## Ti$_{3}$NbB$_{4}$ (space group No. 8)
HSE06 results
calculated E$_{g}$: 0.0 eV

## ScZn2NiB (space group P4/mmm)
HSE06 results
calculated E$_{g}$: 0.0 eV